First-principles data

r2SCAN+rVV10 predicts that FeAuSb6 in C2/m has a V/N of 26 Å³ per atom.
r2SCAN+U+rVV10 predicts that F11 O1 V3 in P1 has a mean Bader basin volume V_Bader of V of 6.5 Å^3, a mean Bader basin volume V_Bader of O of 13.4 Å^3 and a mean Bader basin volume V_Bader of F of 13.5 Å^3.